Mg₅Se₄S (Immm) was studied in a fit to the RPA's screening (on r2SCAN's bands), where its inverse screening length μ equals 1.24 Å⁻¹. Within a fit to the RPA's screening (on r2SCAN's bands), Ti(CO3)2 (P21/c) is found to have an inverse screening length μ of 1.33 Å⁻¹. Within a fit to the RPA's screening (on r2SCAN's bands), scheelite-type VYO₄ (I4₁/a) is found to have an inverse screening length μ of 1.45 Å⁻¹. radium lanthanum aluminum oxide (RaLaAlO₄) (P2₁2₁2₁) was studied in a fit to the RPA's screening (on r2SCAN's bands), where its inverse screening length μ equals 1.40 Å⁻¹. CdMg₂SeS₂ (Cmc2₁) was studied in a fit to the RPA's screening (on r2SCAN's bands), where its inverse screening length μ equals 1.19 Å⁻¹. Within a fit to the RPA's screening (on r2SCAN's bands), Ag2GeTe2S (Cmc21) is found to have an inverse screening length μ of 1.17 Å⁻¹. SnBe₁₅Se₈S₈ (Fmm2) was studied in a fit to the RPA's screening (on r2SCAN's bands), where its inverse screening length μ equals 1.27 Å⁻¹. Within a fit to the RPA's screening (on r2SCAN's bands), NaCd2InTe4 (I-42m) is found to have an inverse screening length μ of 1.09 Å⁻¹. Rb4HgSe3 (Cc) was studied in a fit to the RPA's screening (on r2SCAN's bands), where its inverse screening length μ equals 1.12 Å⁻¹. ilmenite-type SnZnO₃ was studied in a fit to the RPA's screening (on r2SCAN's bands), where its inverse screening length μ equals 1.45 Å⁻¹. Within a fit to the RPA's screening (on r2SCAN's bands), potassium tantalum oxide (KTaO₃) (Pm3̄m) is found to have an inverse screening length μ of 1.40 Å⁻¹. Within a fit to the RPA's screening (on r2SCAN's bands), CdGeN₂ (Pna2₁) is found to have an inverse screening length μ of 1.39 Å⁻¹. cadmium zinc sulfide (CdZnS₂) (P4̄m2) was studied in a fit to the RPA's screening (on r2SCAN's bands), where its inverse screening length μ equals 1.26 Å⁻¹. Mg₃SeS₂ (Cc) was studied in a fit to the RPA's screening (on r2SCAN's bands), where its inverse screening length μ equals 1.17 Å⁻¹. AlSe (R3m) was studied in a fit to the RPA's screening (on r2SCAN's bands), where its inverse screening length μ equals 1.15 Å⁻¹. Within a fit to the RPA's screening (on r2SCAN's bands), In₄P₆S₁₈ (P2₁/c) is found to have an inverse screening length μ of 1.25 Å⁻¹. Within a fit to the RPA's screening (on r2SCAN's bands), Sc2O3 (R-3c) is found to have an inverse screening length μ of 1.46 Å⁻¹. barium zirconium oxide (Ba₄ZrO₆) (R3̄c) was studied in a fit to the RPA's screening (on r2SCAN's bands), where its inverse screening length μ equals 1.36 Å⁻¹. Within a fit to the RPA's screening (on r2SCAN's bands), Cd₂PCl₂ (P2₁/c) is found to have an inverse screening length μ of 1.25 Å⁻¹. strontium zinc oxide (SrZn₄O₅) (P3m1) was studied in a fit to the RPA's screening (on r2SCAN's bands), where its inverse screening length μ equals 1.34 Å⁻¹. LiGeSbSe₃ (P3m1) was studied in a fit to the RPA's screening (on r2SCAN's bands), where its inverse screening length μ equals 1.20 Å⁻¹. GaSi3C3N (Pm) was studied in a fit to the RPA's screening (on r2SCAN's bands), where its inverse screening length μ equals 1.43 Å⁻¹. Within a fit to the RPA's screening (on r2SCAN's bands), tetragonal SiS2 (I-42d) is found to have an inverse screening length μ of 1.22 Å⁻¹. mercury cadmium sulfide (HgCd₄S₅) (R3m) was studied in a fit to the RPA's screening (on r2SCAN's bands), where its inverse screening length μ equals 1.22 Å⁻¹.